Computed values

CaGa4 (Fmmm) was studied in PBE+D4, where its density of states within about 0.4 eV of the Fermi level equals 0.222 states/eV per atom.
Within PBEsol, BeZnSeTe (R3m) ((0001) biaxial strain, ε∥ = -3%, ε⊥ = 0) is found to have a mean distance to the nearest neighbour of 2.284 Å, a shortest distance from Se to its first shell of neighbours of 2.182 Å and a longest distance from Se to its first shell of neighbours of 2.393 Å.
Within PBEsol, rock-salt strontium selenide (Fm-3m) (under uniaxial strain of +0.75% in the [001] direction) is found to have a density of 4.627 g/cm³, a mean distance to the nearest neighbour of 3.095 Å, a shortest distance from Se to its first shell of neighbours of 3.095 Å, a longest distance from Se to its first shell of neighbours of 3.121 Å and a mean transverse strain of -0.091 %. As measured, unstrained SrSe (Fm-3m) has a density of 4.54 g/cm³.
Within PBEsol, cesium hexafluorosilicate (Cs2SiF6) (Fm-3m) is found to have a bulk modulus of 19 GPa.